Simulation summary

With HSE06 on r2SCAN+rVV10 geometries, we obtain for layered hexagonal (held flat) AlN with Mg on 4.17% of the cation sites and V on 2.08% of the cation sites (stress-free, one quasi-random Al45Mg2VN48 cell) (remark: not checked against measurements) an energy relative to the wurtzite phase of 185.9 meV per formula unit.

Calculations on a pair made of N on the O site and an In vacancy in InGaZnO4 (space group P2/m) (cation-ordered phase, lowest-total-energy configuration at each defect charge) with HSE06 (remark: depends on the cell's size; not checked against measurements) yield a lowest principal value of the defect elastic dipole, q = +2, Fermi energy at the valence-band maximum (expansion positive) of -0.3 eV, an intermediate principal component of the defect elastic dipole in charge state +2, Fermi energy at the valence-band maximum, positive for a defect that expands the host of 12.4 eV and a maximum principal elastic dipole, charge +2, E_F − E_VBM = 0 (positive for expansion) of 26.7 eV.

With r2SCAN, we obtain for La3Ni3Zn (space group Cmcm) (structure optimized with r2SCAN, axes chosen so that c > b > a) a ballistic-limit conductance per cross-sectional area, current crossing the (001) plane of 0.340 ×10¹⁵ S/m², a ballistic-limit conductance per cross-sectional area, current crossing the (100) plane of 0.441 ×10¹⁵ S/m², a ballistic-limit conductance per cross-sectional area, current crossing the (010) plane of 0.292 ×10¹⁵ S/m², a ballistic-limit conductance per cross-sectional area, current crossing the (110) plane of 0.424 ×10¹⁵ S/m², a ballistic-limit conductance per cross-sectional area, current crossing the (101) plane of 0.438 ×10¹⁵ S/m² and a ballistic-limit conductance per cross-sectional area, current crossing the (011) plane of 0.328 ×10¹⁵ S/m².

With DD-PBE0 on HSE06 geometries, we obtain for F on O's site next to interstitial H in monoclinic HfO2 (space group P21/c) (charge -1, spin 1/2, on the O site with 3 Hf at a mean 2.08 Å, about C1 symmetry, nucleus: Hf with 6 O at 2.10 to 2.20 Å and 1 F at 2.19 Å, with the most spin) (remark: hardly checked against measurements for such a metal; this charge is never the stable one; the orbital term is left out, and may be large; the isotropic part lacks core polarization) an A_iso(¹⁷⁷Hf) of -6.81 MHz and a ¹⁷⁷Hf dipolar HFC A_dip (A∥ = A_iso + 2A_dip) of 6.94 MHz.

With ωB97M-V/SMD//B3LYP-D4, we obtain for the breaking of the Ge-Sn bond in a cluster model of GeSn, GeH3-SnH3, on reaction with HF2⁻ in the aqueous phase (direct mechanism with no adduct intermediate, 3 additional explicit waters, etchant concentration 1 mol/L) (remark: this method missed its lab check) an electronic complexation energy (reactant complex minus separated reactants) of -19.9 kJ/mol, an electronic energy of the first intermediate relative to the separated reactants (with the bond broken and a new group on the center) of 57.2 kJ/mol, an electronic energy of the second intermediate (bond cleaved, new group on the central atom) relative to the separated reactants of 61.5 kJ/mol, a ΔE(TS3, H transfer) relative to isolated reactants of 81.3 kJ/mol and an electronic energy change from the isolated reactants to the product complex of -10.0 kJ/mol.

With HSE06 on r2SCAN+rVV10 geometries, we obtain for gallium and tantalum co-doped Hf0.5Zr0.5O2, antipolar orthorhombic phase (Pbca), at 12.5% and 12.5% of cation sites, respectively (stress-free, Hf12Zr12Ga4Ta4O64 SQS supercell, one configuration) (remark: not checked against measurements) a shift of the highest occupied level from its position in the polar Pca2_1 phase, using anion alignment of -0.10 eV and a CBM position referenced to the CBM of the polar Pca21 phase, using anion alignment of -0.14 eV.

With scalar-relativistic Hartree-Fock, we obtain for an isolated pair of neutral Ne and Ge atoms (lowest electronic state found, relative to the separate atoms) (remark: not checked against measurements) a pair potential V(r) at r = 1 Å of 49.88 eV, a pair potential V(r) at r = 1.1 Å of 30.36 eV, a pair potential V(r) at r = 1.2 Å of 18.91 eV, a pair potential V(r) at r = 1.3 Å of 12.08 eV, a pair potential V(r) at r = 1.4 Å of 7.928 eV and a pair potential V(r) at r = 1.5 Å of 5.344 eV.

With r2SCAN, we obtain for Ti on Si's site next to a vacancy of C in 4H-SiC (space group P63mc) (on the hexagonal site of C and the quasi-cubic site of Si, net spin 1 μB at charge +1 and 0 μB at charge 0) (remark: the spin is unsure; a lower electronic state was found; such values missed their lab check) an energy released on relaxing charge state +1 from the equilibrium geometry of charge state 0 to its own of 0.42 eV, a Huang–Rhys factor on the q = +1 potential energy surface, starting from the q = 0 structure of 8.6, an effective vibrational energy ħΩ of the charge +1 state along the +1/0 configuration coordinate of 42 meV, an energy released on relaxing charge state 0 from the equilibrium geometry of charge state +1 to its own of 0.41 eV, a Huang–Rhys factor on the q = 0 potential energy surface, starting from the q = +1 structure of 8.1 and an effective vibrational energy ħΩ of the charge 0 state along the +1/0 configuration coordinate of 44 meV.

Calculations on the gas-phase reaction WF5(OiPr) → WF5 + OiPr with CCSD(T)//PBE0-D3(BJ) (remark: not checked against measurements) yield a bond dissociation enthalpy at 298 K of 405.3 kJ/mol.

Calculations on the reaction [C7H5O2]* + Ru(tmm)(CO)3 → [C7H5O2]Ru(tmm)(CO)2* + CO (Ru(tmm)(CO)3 = tricarbonyl(trimethylenemethane)ruthenium) at a full inhibitor layer of benzoic acid (bound by PhCOOH + NH2* → C7H5O2* + NH3; 4.3 per nm²), less one molecule per cell, on amorphous Si3N4 with 4.3 NH2 and 4.3 NH per nm² (1.16 nm² cell, gas at 10 Pa) with transition-state theory on rev-vdW-DF2//r2SCAN+rVV10 (remark: not checked against measurements; its edge-sharing tetrahedra may be unusually reactive; one patch of a glass that a learned potential made; the slab has a lower form; with estimated vibrations) yield a log₁₀ of the net reaction rate per surface site (s⁻¹) at 150 °C, side reactions ignored of -18.6, a log₁₀ of the net reaction rate per surface site (s⁻¹) at 250 °C, side reactions ignored of -15.1 and a log₁₀ of the net reaction rate per surface site (s⁻¹) at 350 °C, side reactions ignored of -12.6.

Calculations on As on the O site in β-Ga2O3 (O site with Ga coordination number 4 and average bond distance 2.01 Å, supercell moment 0 μB for charge +5, 1 μB for charge +4) with DD-r2SCAN (remark: it has rearranged away from the named sites; the same atoms are lower as another defect; one charge is never the lowest (negative U); an unsure charge correction; such values missed their lab check) yield an energy released on relaxing charge state +5 from the equilibrium geometry of charge state +4 to its own of 2.13 eV, a Huang–Rhys factor on the q = +5 potential energy surface, starting from the q = +4 structure of 46, an effective vibrational energy ħΩ of the charge +5 state along the +5/+4 configuration coordinate of 43 meV and an effective vibrational energy ħΩ of the charge +4 state along the +5/+4 configuration coordinate of 31 meV.

With r2SCAN-D4//ωB97X-D3(BJ), we obtain for gaseous V(NH2)3 (name: triamidovanadium) (remark: the singlet is spin-contaminated, so the true gap is probably about twice this) a triplet-to-singlet electronic energy change of 0.38 eV.